DFT results

Calculations on the recoil ejection of HfS3 from the surface of monoclinic HfO₂(-111) with oxygen replaced by sulfur at 5.3 per nm², starting from the clean surface (outward-normal kick to the whole HfS₃ group incl. shared ligands, 3 Hf-O and 5 S-Hf bonds to the surface, Hf 1.44 Å below the highest atom, 1.31 nm² cell, 0 K) with r²SCAN molecular dynamics (remark: not checked against measurements) yield an outward E_kin of HfS₂ after escape (estimate for 17.5 eV recoil) of 0.76 eV and an outward E_kin of HfS₂ after escape (estimate for 24.65 eV recoil) of 8.5 eV.
Calculations on the reaction O-SiHMe(OEt)* + O3 → O-SiMe(OEt)(OOOH)* (oxidant's insertion; following O-H* + SiHMe(OEt)2 → O-SiHMe(OEt)* + EtOH; the grafted Si is bonded to one O of the surface) on α-cristobalite SiO₂(101) with 4.9 Q3 silanols (single Si-OH) per nm² (surface supercell of 1.63 nm²) with transition-state theory on HSE06-D3(BJ)//r²SCAN+rVV10 (remark: not checked against measurements; one determinant describes ozone poorly) yield a log10 of the rate constant in s⁻¹ from the adsorbed state at 300 °C of 9.0.